When wurtzite Zn0.67Mg0.33O with Ca on 4.17% of the cation sites (stress-free, one quasi-random Zn30Mg16Ca2O48 cell, lowest unconstrained path found for polarization reversal in 48 formula units) is calculated with r2SCAN (remark: not checked against measurements; its saddle is one of uniform reversal), the switching barrier is 53.7 meV per formula unit.
We ran G0W0@ωB97X-D3(BJ)//ωB97X-D3(BJ) on gaseous InCl2(NH2) (name: amidodichloroindium) (remark: not checked against measurements) and found that its binding energy of occupied level 14 (counted from the highest, with levels of like energy grouped) is 26.2 eV and its binding energy of occupied level 15 (counted from the highest, with levels of like energy grouped) is 27.3 eV.